DFT results

Crystal, Symmetry, Theory, G0W0 electron lifetime at 2 eV [fs], λ_IMFP of electrons at an energy of 2 eV (G0W0) [nm], λ_IMFP of electrons at an energy of 5 eV (G0W0) [nm], Inelastic lifetime τ of 2 eV holes in the G0W0 approximation [fs], "Hole λ_inel (2 eV, G₀W₀) [nm]"
Bi₃Sb₂Te₂, "C2/m, no. 12", G₀W₀@r2SCAN, 7.6, 3.3, 1.4, 11.9, 6.0
Ti₃VC₄, "Cmmm, no. 65", G₀W₀@r2SCAN, 6.2, 1.3, 1.0, 12.2, 7.6
HfTaC₂, "R3̄m, no. 166", G₀W₀@r2SCAN, 10.6, 8.3, 1.9, 17.7, 12.9
RuIr₃, "I4/mmm, no. 139", G₀W₀@r2SCAN, 4.0, 3.3, 2.2, 5.1, 3.3